DFT results

According to HSEsol, a (110) slab of TiNb$_{4}$Mo$_{5}$ intermetallic (P4/mmm) (9.0 Å thick layer) (remark: doubtful: it includes the strain energy of another functional's geometry) has a surface energy of 2.87 J/m².
At the HISS level, the (100) surface of SrCuNiF6 (C2) (8.1 Å film) shows an ionization potential of 9.35 eV.
According to vdW-DF2, LaIrRhSnP (100) (P4/nmm) (6.2 Å thick layer) (remark: doubtful: it includes the strain energy of another functional's geometry) has a surface energy of 0.59 J/m².
At the DFT (PBEsol) level, Mn$_{\mathrm{Nb}}$ in rock-salt niobium carbide (1/16 substitution) shows a density of states within about 0.4 eV of the Fermi level of 0.411 states/eV per atom, a spin polarisation near the Fermi level of 5.81 % and a largest spin moment on one atom of 2.328 μB.
According to r2SCAN meta-GGA, Sc$_{\mathrm{Zr}}^{0}$ in Sc$_{4}$ZrCu$_{5}$ intermetallic (P4/mmm) (40 atoms per supercell) has a mean outward shift of the defect site's first shell of neighbours of 0.011 Å and a largest shift of a host atom of 0.039 Å.
At the EAM (force field) level, Co$_{2}$Pt$_{2}$Ni$_{3}$ intermetallic (R-3m) shows a bulk modulus of 183 GPa.
At the DFT (PBEsol) level, the (010) surface of Y3Ru2Ge4 (C2/m) (6.4 Å film) shows a density of states within about 0.2 eV of the Fermi level of 0.770 states/eV per atom.
At the optPBE-vdW level, AgZn$_{2}$AlSe$_{4}$ (silver zinc aluminum selenide) (Fmm2) shows a volume of 24.8 Å³ per atom.
According to DFT (PBEsol), La$_{3}$W$_{2}$N$_{6}$ (lanthanum tungsten nitride) (I4/mmm) (remark: doubtful: the cell is unstable against strain in DFT) has an elastic constant C11 of 65.24 GPa, an elastic constant C12 of 484.5 GPa, an elastic constant C13 of 104.0 GPa, an elastic constant C33 of 272.8 GPa and an elastic constant C44 of 69.50 GPa.
At the HSE06 hybrid DFT level, NaSnF$_{2}$Br (P2$_{1}$/m) shows a lattice constant a of 6.685 Å, a lattice constant b of 4.032 Å, a lattice constant c of 8.071 Å, a density of 4.049 g/cm³, a mean distance to the nearest neighbour of 2.374 Å and a β of the conventional cell of 101.8 °.
According to DFT (PBEsol), a neutral Ta vacancy (4-fold site) in Ta4SiC2 (Cmcm) (42-atom cell) has a density of states within about 0.4 eV of the Fermi level of 0.355 states/eV per atom.
According to r2SCAN meta-GGA, H$_{\mathrm{i}}^{0}$ in SiSn (Fmmm) (32 atoms per supercell) has a largest shift of a host atom of 0.913 Å.